Calculated properties

optB86b-vdW predicts that Ba4ZnCuO6 (C2/m) (remark: doubtful: it includes the strain energy of another functional's geometry) has a formation enthalpy of -2.28 eV per atom.
r2SCAN meta-GGA gives InScCO (P6_3mc, no. 186) a formation enthalpy of -1.29 eV per atom.
r²SCAN+D3(BJ) gives Zn4W2Ti5Sc (I4/mmm, no. 139) a formation enthalpy of -0.21 eV per atom.
GGA-PBEsol gives Li6NCl3 (P-3m1, no. 164) a formation enthalpy of -1.31 eV per atom.
GGA-PBEsol predicts that ordered Mg0.75Cd0.125Zn0.125 (I4/mmm, no. 139) has a formation enthalpy of -0.03 eV per atom.
r2SCAN meta-GGA gives InAgAu (F-43m, no. 216) a formation enthalpy of -0.11 eV per atom.
r²SCAN+rVV10 gives V2Ti2CN3 (Cmmm, no. 65) a formation enthalpy of -1.46 eV per atom.
GGA-PBEsol gives Sc2Ge2S7 (C2/m, no. 12) a formation enthalpy of -0.91 eV per atom.
r²SCAN+SOC predicts that Pd2SrGeP (I4mm, no. 107) has a formation enthalpy of -0.83 eV per atom.
GGA-PBEsol gives Al5GaN5P (P3m1, no. 156) a formation enthalpy of -1.09 eV per atom.
HSE06 hybrid DFT gives ordered Zn0.5Hg0.5Te (P3m1, no. 156) a formation enthalpy of -0.42 eV per atom.
rSCAN predicts that In5AlCa (P4/mmm, no. 123) (remark: doubtful: it includes the strain energy of another functional's geometry) has a formation enthalpy of -0.20 eV per atom.
DFT-LDA predicts that InPbI2Br (Cm) has a formation enthalpy of -0.90 eV per atom.
DFT-LDA predicts that Sn2Zr4CN (P-3m1, no. 164) has a formation enthalpy of -1.16 eV per atom.
rev-vdW-DF2 gives LaRb2CsI6 (R3, no. 146) a formation enthalpy of -1.83 eV per atom.
TM gives ScPt2Al (P63/mmc) a formation enthalpy of -1.06 eV per atom.